Calculated properties

| formula | case | functional | remark | solute binding energy relative to a substitutional site in bulk Ru, negative if bound [eV] |
|---|---|---|---|---|
| Mg at the (11-21)[1-100] symmetric tilt grain boundary of hcp Ru | substituting on the most open Ru site, one solute atom per 0.84 nm² | r2SCAN meta-GGA | this method missed its lab check | -0.61 |